Simulation summary

amorphous mixed oxide of indium, gallium and zinc in the atomic proportions 1:4:1, Ga atom (neighbours O at 1.88, 1.89, 2.02 and 2.06 Å; H at 1.66 Å; nearest metal Zn at 3.04 Å; 1.66 Å from the defect) at interstitial H (charge -1; as H on metal; nearest metals Ga at 1.7 Å, Ga at 1.8 Å, Ga at 2.6 Å, Zn at 2.7 Å and In at 3.1 Å) by r2SCAN meta-GGA (remark: such values missed their lab check; a learned potential made the glass; usually not the lowest form at this charge) => quadrupole coupling C_Q of ⁷¹Ga -13.1 MHz, field-gradient asymmetry η 0.18
amorphous GaZnO_x (Ga/Zn = 2/1), Ga atom (bonded to 5 O at 1.84 to 2.04 Å), quenched sample no. 8, free of defects by r²SCAN with semicore states (remark: such values missed their lab check; a learned potential made the glass; the sign means little, as η is near 1) => quadrupole coupling C_Q of ⁷¹Ga -12.1 MHz
amorphous InGaO_x (In/Ga = 1/2), Ga atom (bonded to 6 O at 1.96 to 2.33 Å), quenched sample no. 4, free of defects by LAK on r²SCAN geometries (remark: such values missed their lab check; a learned potential made the glass) => quadrupole coupling C_Q of ⁷¹Ga 12.2 MHz
amorphous In-Ga oxide (In:Ga = 1:5), Ga atom (bonded to 4 O at 1.86 to 1.88 Å), defect-free, quenched sample 8 by r²SCAN with semicore states (remark: such values missed their lab check; a learned potential made the glass) => quadrupole coupling C_Q of ⁷¹Ga 18.4 MHz